| Formula | Symmetry | Functional | Remark | Average electron effective mass [m₀] |
|---|---|---|---|---|
| Zn$_{4}$Be$_{2}$S$_{5}$Se | P3m1, No. 156 | r²SCAN | - | 0.24 |
| SrCa2NSb | P4/mmm | GLLB-SC | - | 0.25 |
| Cd$_{2}$MgS$_{2}$Te | P3m1, No. 156 | GGA-PBEsol | doubtful: the gap is so narrow that the bands may be inverted | 0.10 |
| NaKS | P6$_{3}$/mmc, No. 194 | AM05 | - | 0.29 |
| GaRb$_{2}$F$_{5}$ | P4/mmm, No. 123 | HISS | - | 0.57 |
| Ga$_{2}$B$_{2}$P$_{3}$Sb | R3m, No. 160 | GGA-PBEsol | doubtful | 0.36 |
| Al$_{3}$TlP$_{4}$ | P3m1, No. 156 | SG4 | - | 0.37 |
| GaSc$_{2}$Y$_{3}$N$_{6}$ | Cmmm, No. 65 | r²SCAN | doubtful | 0.25 |
| Pb$_{2}$Li$_{2}$Se$_{3}$ | C2/m, No. 12 | GGA-PBEsol | - | 0.19 |
| PbMoSe4 | I41/a | r²SCAN | doubtful | 2.30 |
| In$_{2}$CaO$_{4}$ | Fd$\bar{3}$m, No. 227 | LAK | - | 0.31 |
| PtHfS$_{2}$Se$_{2}$ | C2/m, No. 12 | HSE06 | - | 0.28 |